DFT results

| Crystal | Symmetry | Case | Functional | Remark | Result |
|---|---|---|---|---|---|
| HF on an initially clean TiO2(001) surface, anatase polymorph | - | coverage 0.78 per nm², reacted: split into F (on Ti) and H (on O), 1 F-H bond opened | r2SCAN+rVV10 | the real surface's reconstruction is left out | net Bader charge on the adsorbate's original atoms -0.02 e; vacuum level shift ΔE_vac due to adsorption 0.44 eV |
| trimethylsilylated α-cristobalite SiO2(101) with 2.4 OSiMe3 and 2.4 OH per nm² | - | etch step (*O)Si(CH3)3 + H2O(g) → (*O)Si(CH3)2(OH) + CH4(g) (H2O replacing CH3), 1.63 nm² slab cell | HSE06-D3(BJ)//r2SCAN+rVV10 | not checked against measurements | ΔE_ads before reaction (negative if bound) -0.74 eV; overall reaction energy, separated reactants to separated products -1.53 eV; final-state energy before desorption, relative to the separated reactants -1.43 eV |
| antipolar o-HfO2 (Pbca) with 3.12% Ca cation substitution compensated by 1.56% vacancies on the O sublattice | - | in-plane lattice fixed to the polar phase's (111) plane at +3% biaxial strain, most stable orientation of this phase, one Hf31CaO63 special quasirandom structure | HSE06 on r2SCAN+rVV10 geometries | not checked against measurements | calculated band gap (counting any defect levels) 5.81 eV |
| non-crystalline InGaZnO4 formed by cooling at 270 kelvin per picosecond | - | O atom (bonded to 3 Ga and 1 Zn; 3.04 Å from the defect) at an O vacancy holding one H (charge -1; as H on metal; the missing O was bonded to 1 In and 3 Zn; nearest metals In at 1.6 Å, In at 1.8 Å, Zn at 2.0 Å, Zn at 3.6 Å and In at 3.9 Å) | LAK on r2SCAN geometries | such values missed their lab check; a learned potential made the glass; metals trap two of the electrons, and in HSE06 such forms are almost never as stable as charge +1; includes a lasting rearrangement of the glass | C_Q(¹⁷O) -3.25 MHz |
| γ-TiCu | P4/nmm | - | PBEsol | not checked against measurements | specific Sharvin conductance, (001) plane 0.573 ×10¹⁵ S/m²; specific Sharvin conductance, (100) plane 0.766 ×10¹⁵ S/m²; specific Sharvin conductance, (110) plane 0.733 ×10¹⁵ S/m²; specific Sharvin conductance, (101) plane 0.741 ×10¹⁵ S/m²; specific Sharvin conductance, (111) plane 0.728 ×10¹⁵ S/m²; direction-averaged specific Sharvin conductance 0.709 ×10¹⁵ S/m² |
| interstitially incorporated H2 molecule in amorphous indium-zinc oxide (In:Zn molar ratio of 1:3) | - | - | DD-PBE0 | a learned potential made the glass; not checked against measurements | std. dev. among sites neighboring voids of the lowest single-hop activation barrier from H2 to one metal-coordinated H plus a hydroxyl (charge 0) 0.15 eV; spread (1σ) over sites adjacent to voids in the lowest barrier for an elementary H2 diffusion step at charge 0 0.55 eV |
| GaAs (F-43m) with Ge on 6.25% of the Ga sites (1.4×10²¹ cm⁻³) | - | periodic array of neutral dopants, at the undoped r2SCAN lattice, no spin-orbit coupling | TASK on r2SCAN geometries | not checked against measurements | shift of the lowest split CBM level upon doping -0.328 eV; lowest-sublevel spectral weight of the split conduction band minimum (CBM) 80 %; change in energy on doping of the second-lowest level arising from the conduction band edge splitting 0.514 eV; spectral weight of the second-lowest CBM-derived level 18 % |
| H2O at the CH3-terminated Si(111) surface, one CH3 per topmost Si | - | undissociated, 0.87 molecules/nm² | ωB97M-V//r2SCAN+rVV10 | not checked against measurements | E_slab+ads − E_slab − E_ads,free -0.11 eV |
| B-substituted wurtzite AlN (16.7% cation-site substitution) | - | (0001)-oriented film at -3% biaxial strain, single Al40B8N48 special quasirandom structure, monodomain | PBEsol | not checked against measurements; linear only in small strains; functionals disagree widely | piezoelectric modulus e33 -0.77 C m⁻² |
| O atom transfer from adsorbed CH3CCHC(CH3)O to the Al-terminated RuAl(100) surface, leaving CH3CCHCCH3* | - | - | harmonic transition-state theory on RPBE//rev-vdW-DF2 | - | log10 k_f(200 °C) in s⁻¹ 7.0; log10 k_f(300 °C) in s⁻¹ 8.1; log10 k_f(400 °C) in s⁻¹ 8.9; base-10 logarithm of the per-site reverse rate constant in s⁻¹ at 300 °C and unit coverages 3.4 |
| In-Ga-Zn oxide (amorphous, 2:1:3 metal atomic ratio) | - | O atom (bonded to 3 In and 1 Ga; 3.94 Å from the defect) at an O vacancy holding one H (charge -1; as H on metal; the missing O was bonded to 2 In and 1 Zn; nearest metals Zn at 1.8 Å, In at 2.1 Å, In at 2.3 Å, In at 3.3 Å and In at 3.4 Å) | LAK on r2SCAN geometries | such values missed their lab check; a learned potential made the glass; metals trap two of the electrons, and in HSE06 such forms are almost never as stable as charge +1; includes a lasting rearrangement of the glass | C_Q(¹⁷O) 2.51 MHz |
| In ad-cluster of 3 atoms on Mo(110) | - | prior to any reaction with the substrate | r2SCAN+rVV10 | this method missed its lab check | energy of the heaped or upright form less the flat-lying form 1.41 eV |
| Si2* on Si-terminated Mo3Si(110) | - | - | r2SCAN+rVV10//rev-vdW-DF2 | the same calculation in rev-vdW-DF2 missed its lab check | reaction energy of formation from gaseous SiH4 and gaseous H2 -1.09 eV |
| B20 CoSi | P213, no. 198 | gallium at the silicon position | RPBE | not checked against measurements | lowest principal elastic dipole moment (positive sign: defect expands the lattice) 3.8 eV; P_2, elastic dipole tensor eigenvalue with P_1 ≤ P_2 ≤ P_3 (positive for expansion) 3.8 eV; highest principal component of the elastic dipole tensor, P_max (positive for expansion of the host) 6.2 eV |
| wurtzite AlN | P63mc | C on N's site next to a vacancy of N, charge +1, spin 1/2, about Cs symmetry, nucleus: Al with 4 N at 1.89 Å, 3.13 Å from the atom with the most spin | PBEsol on HSE06 geometries | - | e²qQ/h of ²⁷Al -0.85 MHz; Voronoi atomic spin population ρ 0.006 electrons |
| Y,Ti-codoped t-Hf0.5Zr0.5O2 (P42/nmc) with 6.25% Y and 3.12% Ti on the cation sublattice and 1.56% of O sites vacant for charge compensation | - | zero stress, one Zr15Hf14Y2TiO63 special quasirandom structure (SQS) | r2SCAN+rVV10 | not checked against measurements | polycrystalline bulk modulus in the Hill approximation 200 GPa; G_H 67 GPa |
| pre-reaction complex for the gas-phase abstraction reaction ZnCl2 + H → ZnCl + HCl | - | multiplicity: doublet | ωB97M-V//ωB97X-D3(BJ) | not checked against measurements | relative enthalpy at 298 K (vs. separated reactants) -1.3 kJ mol⁻¹ |
| 2H-MoSe2 | - | chlorine at the selenium position | r2SCAN+rVV10 with HSE06 band edges | this method missed its lab check | upper limit of the stable charge-state range 1 e |
| pseudomorphic Ti/V(100) | - | - | r2SCAN+rVV10 | this method missed its lab check on wetting; the program warned about an electronic state; the slab's magnetism may be an artefact | differential formation energy per atom of monolayer 3 (reference: unstrained bulk metal) 0.07 eV |
| an isolated pair of neutral Y and Pd atoms | - | lowest electronic state found, spin-unrestricted | scalar-relativistic r2SCAN | - | difference between the numbers of majority- and minority-spin electrons at 1.4 Å 1; difference between the numbers of majority- and minority-spin electrons at 1.5 Å 1; difference between the numbers of majority- and minority-spin electrons at 1.6 Å 1; difference between the numbers of majority- and minority-spin electrons at 1.8 Å 1; difference between the numbers of majority- and minority-spin electrons at 2 Å 1; difference between the numbers of majority- and minority-spin electrons at 2.2 Å 1 |
| MFM capacitor at 0 V (ferroelectric: tetragonal P4mm PbTiO3 (001), both electrodes: Pt (001)) | - | 17 cation planes thick, ending in PbO, fcc Pt strained to fit the film, abrupt single-domain model, with Ca in place of all the outermost cations at its top interface, polarized toward the top interface, at the interface that the polarization points away from | r2SCAN+rVV10 | not checked against measurements | interfacial separation (outermost film cations to first electrode plane) 2.56 Å; buckling Δz of the first electrode plane 0.34 Å; net Bader charge on the half of the electrode adjacent to the interface 0.46 e/nm²; avg. Bader charge, outermost film O -1.11 e; maximum height of the film's O atoms above its outermost cation plane 0.35 Å |
| alpha-Al2O3 | - | defect pair of fluorine at the oxygen position and a vacancy on the oxygen sublattice, charge 0, spin 1/2, about C1 symmetry, nucleus: Al with 5 O at 1.88 to 2.01 Å, 2.71 Å from the atom with the most spin | HSE06 | the isotropic part lacks core polarization | a_iso(²⁷Al) 476 MHz; axial hyperfine coupling constant b of ²⁷Al with A∥ = a + 2b 18.2 MHz |
| clean W(110) | - | reaction HfCp(NMe2)3 → C11H22HfN3* + H* (by C-H scission; HfCp(NMe2)3 = (cyclopentadienyl)tris(dimethylamido)hafnium) at a full inhibitor layer of 3-hexyne (bound by hexyne → C6H9* + ½ H2; 3.4 per nm²), in-plane cell area 1.48 nm² | r2SCAN+rVV10 | not checked against measurements | ΔE_TS (vs. separated reactants) 1.83 eV; barrier height measured from the adsorbed state 2.66 eV; increase in TS energy caused by the inhibitor, relative to the uninhibited surface, each at its best site 5.05 eV |
| isolated neutral Li–Ca atom pair | - | lowest state found, E(AB) − E(A) − E(B) | scalar-relativistic ωB97M-V | not checked against measurements | interatomic potential energy U(r) at r = 0.3 Å 672.6 eV; interatomic potential energy U(r) at r = 0.35 Å 471.2 eV; interatomic potential energy U(r) at r = 0.4 Å 338.8 eV; interatomic potential energy U(r) at r = 0.45 Å 250.3 eV; interatomic potential energy U(r) at r = 0.5 Å 190.2 eV; interatomic potential energy U(r) at r = 0.6 Å 119.1 eV |